Q: What does HSE06 give for C on Ge's site next to N on Ge's site in diamond-cubic Ge (Fd-3m) (in its lowest form at each charge)?
A: The minimum principal component of the elastic dipole tensor, charge state -1, Fermi level at the valence band maximum (positive for expansion) is -26.0 eV, the middle eigenvalue of the elastic dipole tensor, charge state -1, E_F at the valence band maximum (positive for lattice expansion) is -26.0 eV and the largest principal value of the elastic dipole tensor in charge state -1 with the Fermi level at the VBM (positive for lattice expansion) is 0.7 eV.

Q: What does HSE06+D3(BJ) give for S-on-O substitution near the interface between an amorphous HfO2 overlayer and a WS2 monolayer (3.0 Å into the amorphous HfO2 from interface 1, at a site bonded to 3 Hf) (remark: one site in one model)?
A: The integrated spin density in charge state 0 is 0.00 μB, the d_min of the S atom (bond to Hf, q = 0) is 2.406 Å and the IAO charge of the S atom, charge state 0 is -0.44 e.

Q: What does a mean-field microkinetic model on r2SCAN+rVV10//rev-vdW-DF2 (worse than guessing on published processes) give for thermal ALD of TaSi2 on Si-terminated TaSi2(10-12) from TaH3Cp2, then SiH3Cl (doses: 10 Pa for 2 s then 100 Pa for 10 s, with 5 s purges) (remark: this model missed its lab check; the model has no sink for the precursor's carbon, so any that stays limits growth; saturation is unsure, as dense layers rebuild the surface; no growth of TaSi2, with solid SiC favoured; that may be false, as this functional puts deposition too far uphill)?
A: The net Si loading per cycle at T = 100 °C is 0.00 atoms/nm², the net Ta loading per cycle at T = 100 °C is 0.00 atoms/nm², the net Si loading per cycle at T = 200 °C is 0.00 atoms/nm², the net Ta loading per cycle at T = 200 °C is 0.00 atoms/nm², the net Si loading per cycle at T = 300 °C is 0.00 atoms/nm² and the net Ta loading per cycle at T = 300 °C is 0.00 atoms/nm².

Q: What does HSE06 give for rhodium incorporated on the hafnium sublattice (Rh_{Hf}) in monoclinic HfO2 (charge -2, spin 1/2, about C1 symmetry, nucleus: O with 3 Hf at 2.10 to 2.21 Å and 1 Rh at 2.18 Å, 2.18 Å from the atom with the most spin)?
A: The ¹⁷O HFC principal value A_ii (lowest in magnitude) is -15.6 MHz, the intermediate-magnitude principal value of the ¹⁷O hyperfine tensor is -15.8 MHz, the principal component of A(¹⁷O) with the largest absolute value is -22.0 MHz and the A_iso^core(¹⁷O) is 0.79 MHz.

Task: estimate the LAK with a full core hole on r2SCAN geometries result for an O atom (neighbours Ga at 1.90 Å (which has 4 O), Ga at 1.93 Å (4 O), Ga at 1.98 Å (5 O); 2.38 Å from the defect) at an O vacancy (charge 0; the missing O was bonded to 3 Ga; nearest metals Ga at 1.5 Å, Ga at 1.6 Å, Ga at 2.4 Å, In at 3.4 Å and Ga at 3.4 Å) in a-In-Ga-O (cation ratio In:Ga = 1:1) (1 eV broadening, energy scale calibrated to ZnO's measured peak) (remark: not checked against measurements; a learned potential made the glass).
Answer: oxygen K-shell absorption cross-section σ at the spectrum's only peak 1.27 Mb

Task: estimate the r2SCAN+rVV10 result for polar orthorhombic (Pca21) Hf0.5Zr0.5O2 with Sc on 9.38% of the cation sites and V on 9.38% of the cation sites (stress-free, one quasi-random Hf13Zr13Sc3V3O64 cell).
Answer: ECN of Sc 6.2, mean Sc bond length 2.139 Å, ECN of Hf 6.4, mean Hf bond length 2.116 Å, ECN of Zr 6.7 and mean Zr bond length 2.137 Å

Q: What does r2SCAN+rVV10 give for SiHCl3 adsorbed on hydroxylated hexagonal La2O3(0001), with 10.0 OH per nm² (coverage 0.83 per nm², reacted: split into SiHCl2 (on O) and Cl (on La), 1 Si-Cl bond opened) (remark: not checked against measurements; one of several forms of this termination; the surface is metastable, as it has a lower form; other products may be lower)?
A: The E_ads for reactive adsorption from the gas phase (negative if exothermic) is -2.82 eV.

Q: What does ωB97M-V//r2SCAN+rVV10 give for the reaction Si-H* + Si2Cl6 → Si-Si(SiCl3)Cl2* + HCl (ligand exchange on a hydrogen-ended surface; SiCl3 = trichlorosilyl) on H-terminated Si0.5Ge0.5(100)-(2×1) with one H per dimer atom (1.22 nm² cell) (remark: not checked against measurements; one random arrangement of the alloy)?
A: The binding energy before reaction (negative if bound) is -0.66 eV, the E(separated products) − E(separated reactants) is 0.26 eV, the reaction energy at the most stable site found, from separated reactants to separated products is 0.17 eV, the energy of reaction from isolated reactants to adsorbed products, before any product desorbs is 0.16 eV and the desorption energy E_des (gaseous product) is 0.10 eV.

Task: estimate the PBEsol on rescaled r2SCAN geometries result for the substitutional-interstitial Mo-O pair (Mo on the Ru site) in Ru (No. 194) (96-site supercell, 2.78 Å apart, sharing 3 host neighbours, O beside 4 Ru) (remark: not checked against measurements).
Answer: pair binding energy (positive when binding is favorable) 0.016 eV

Task: estimate the harmonic transition-state theory on rev-vdW-DF2 result for the reaction CoCp(CO)2* → Co(cyclo[CCHCHCHCH])(CO)2* + H* on Si-terminated CoSi2(111) precovered with 5.4 CH3 per nm² (1.49 nm² cell) (remark: this method missed its lab check on clean surfaces' barriers; the surface itself rearranges; may be too fast, as any rise to the separated fragments isn't counted).
Answer: log10(k_f/s⁻¹) at 200 °C 6.4, log10(k_f/s⁻¹) at 300 °C 7.9, log10(k_f/s⁻¹) at 400 °C 9.0 and log10(s_r) at 300 °C, with s_r the reactive sticking coefficient without blocking by the layer -1.5

Q: What does r2SCAN with HSE06 band edges give for molybdenum incorporated on the zinc sublattice (Mo_{Zn}) in cubic ZnS (remark: less sure for a partly filled d or f shell; the host's gap may be too narrow)?
A: The (+2/+1) CTL above the VBM is 1.28 eV, the (+2/+1) CTL below the CBM is 2.10 eV, the (+1/0) CTL above the VBM is 2.08 eV and the donor ionization energy (+1/0) is 1.30 eV.

Q: What does LAK ΔSCF on r2SCAN geometries give for an O atom (neighbours Ga at 1.85 Å (which has 4 O), Zn at 1.91 Å (4 O), In at 2.16 Å (5 O); 1.68 Å from the defect) at an O vacancy (charge +2; the missing O was bonded to 1 In, 1 Ga and 2 Zn; nearest metals Zn at 1.9 Å, Ga at 2.0 Å, Zn at 2.4 Å, In at 2.5 Å and Ga at 3.2 Å) in am-InGaZnO4 (remark: not checked against measurements; a learned potential made the glass; without the cell's charged background, about 0.2 eV higher per unit of positive charge)?
A: The O 1s core-level binding energy shift relative to the O average in the defect-free film is 0.23 eV.

Task: estimate the DD-RSH-CAM result for Pd on Al's site in InAl3As4 (P-43m) (an ordered alloy).
Answer: shortest Pd–As bond length, q = +1 2.44 Å, off-center displacement of Pd (charge state +1) 0.09 Å, shortest Pd–As bond length, q = 0 2.44 Å, off-center displacement of Pd (charge state 0) 0.17 Å, shortest Pd–As bond length, q = -2 2.48 Å and off-center displacement of Pd (charge state -2) 0.05 Å

Q: What does r2SCAN+rVV10 + harmonic transition-state theory on rescaled r2SCAN geometries and vibrations give for F migration by the interstitial mechanism in TiTaN2 (I41/amd) (in the fastest direction, nearly isotropic) (remark: not checked against measurements; the real crystal is probably full of vacancies, unlike this ideal one; most of the impurity would be trapped at vacancies, so a measured diffusivity would be lower)?
A: The common logarithm of the diffusion constant in m² s⁻¹ at 100 °C is -20.6, the common logarithm of the diffusion constant in m² s⁻¹ at 400 °C is -14.5, the common logarithm of the diffusion constant in m² s⁻¹ at 800 °C is -11.6, the diffusion activation energy Q (from the slope of the Arrhenius plot at 400 °C) is 1.04 eV and the log₁₀ of the diffusivity prefactor in m²/s at 400 °C is -6.7.

Q: What does PW6B95-D3(BJ)//ωB97X-D3(BJ) give for the Sn(CH3)3Cl···Al(CH3)Cl2 product complex formed by gas-phase ligand exchange between Sn(CH3)4 and AlCl3 (singlet) (remark: not checked against measurements)?
A: The ΔH_298 with respect to the isolated reactants is -73.5 kJ mol⁻¹.

Q: What does HISS + one-dimensional multiphonon theory with HSE06 coupling give for rhenium incorporated on the cadmium sublattice (Re_{Cd}) in zinc blende CdTe (No. 216) (net spin 1 μB at charge +2 and 0 μB at charge +1) (remark: other routes probably dominate; such values missed their lab check badly, and real capture can be far faster)?
A: The σ_p(T = 300 K) for direct multiphonon capture of a hole at a defect of charge +1 is 9.6e-22 cm².